Calculated properties

## film of P6_3/mmc Ti2AlC(0001) on P6_3/mmc La(0001)
r2SCAN+rVV10 results
work of separation: 2.67 J/m²
shortest distance across: 2.99 Å
contact potential: 1.40 eV

## carbon replacing silicon at the interface between TiSi(010) and Si(110), sheet concentration of 1.59×10¹⁴ atoms/cm²
DFT-r2SCAN results
remark: another sort of site lies lower; the contact is strongly strained; an idealized interface; this method failed its lab check
energy relative to the main interface site (in place of Si, in the second atomic layer of TiSi): 0.00 eV
energy relative to the main interface site (as an interstitial, in the interior of TiSi): 0.88 eV
energy relative to the main interface site (in place of Si, in the interior of TiSi): 1.21 eV

## film of Fm-3m Co2FeAl(111) on P4_2/nmc HfO2(101)
r2SCAN+rVV10 results
remark: this method failed a lab check: work of separation
work of separation: 1.66 J/m²

## AlAs0.3125P0.6875/AlP on GaAs(001)
HSE06 with spin–orbit coupling results
electron barrier from the first layer into the second: -0.125 eV
hole barrier from the first layer into the second: 0.131 eV
theoretical first layer's gap: 1.880 eV
theoretical second layer's gap: 1.886 eV